First-principles data

We ran HSE on Li2PdAl in F-43m (remark: not checked against measurements) and found that its spin-summed Fermi surface area is 37.4 Å⁻², its ⟨vF⟩ is 10.9 ×10⁵ m/s and its DOS at EF is 0.312 states/(eV atom). We ran HSE on Pt8Ti in I4/mmm, no. 139 (remark: not checked against measurements; this method has a lower state, which isn't used) and found that its spin-summed Fermi surface area is 39.2 Å⁻², its ⟨vF⟩ is 6.65 ×10⁵ m/s and its DOS at EF is 0.776 states/(eV atom). We ran r2SCAN with spin–orbit coupling on LiNi2Si in Fm-3m (remark: not checked against measurements) and found that its spin-summed Fermi surface area is 48.2 Å⁻², its ⟨vF⟩ is 6.24 ×10⁵ m/s and its DOS at EF is 0.542 states/(eV atom). We ran HSE on Ni3Sn in Pmmn (with the a axis shorter than b) (remark: not checked against measurements; this method has a lower state, which isn't used) and found that its spin-summed Fermi surface area is 30.7 Å⁻², its ⟨vF⟩ is 6.45 ×10⁵ m/s and its DOS at EF is 0.384 states/(eV atom). We ran LAK on LiPd in P-6m2, no. 187 (remark: not checked against measurements) and found that its spin-summed Fermi surface area is 25.0 Å⁻², its ⟨vF⟩ is 9.90 ×10⁵ m/s and its DOS at EF is 0.222 states/(eV atom). When epsilon-Cu3Sn in Pmmn (with the a axis shorter than b) is calculated with RPBE (remark: not checked against measurements), the spin-summed Fermi surface area is 29.4 Å⁻², the ⟨vF⟩ is 10.4 ×10⁵ m/s and the DOS at EF is 0.273 states/(eV atom). When CGaV2 MAX phase is calculated with RPBE (remark: not checked against measurements), the spin-summed Fermi surface area is 25.1 Å⁻², the ⟨vF⟩ is 3.57 ×10⁵ m/s and the DOS at EF is 0.614 states/(eV atom). When B33 AlZr is calculated with GGA-PBEsol (remark: not checked against measurements), the spin-summed Fermi surface area is 23.7 Å⁻², the ⟨vF⟩ is 4.93 ×10⁵ m/s and the DOS at EF is 0.640 states/(eV atom). When Co2Si2Y in I4/mmm, no. 139 is calculated with LAK (remark: not checked against measurements), the spin-summed Fermi surface area is 19.1 Å⁻², the ⟨vF⟩ is 5.73 ×10⁵ m/s and the DOS at EF is 0.315 states/(eV atom). We ran LAK on Au3In in Pmmn (with the a axis shorter than b) (remark: not checked against measurements) and found that its spin-summed Fermi surface area is 32.8 Å⁻², its ⟨vF⟩ is 13.8 ×10⁵ m/s and its DOS at EF is 0.280 states/(eV atom). When B2Co3Zr in P6/mmm, no. 191 is calculated with r2SCAN with spin–orbit coupling (remark: not checked against measurements; the lattice has imaginary phonons at 295 K in one or more functionals), the spin-summed Fermi surface area is 29.1 Å⁻², the ⟨vF⟩ is 4.56 ×10⁵ m/s and the DOS at EF is 0.532 states/(eV atom). We ran TASK on half-Heusler MgPtSb in F-43m (remark: not checked against measurements) and found that its spin-summed Fermi surface area is 26.4 Å⁻², its ⟨vF⟩ is 9.80 ×10⁵ m/s and its DOS at EF is 0.378 states/(eV atom).